DFT results

formula, system, method, remark, (2+/+) charge transition level above the VBM [eV], (2+/+) charge transition level below the CBM [eV]
α-quartz silica, "V_O–Hf_Si, spin state with total moment 0 μB for defect charge +2 and 1 μB for defect charge +1, metastable form of the defect at charge +1", HSE06, it has rearranged away from the named sites; one charge is never the lowest (negative U); an unsure charge correction, 4.62, 3.21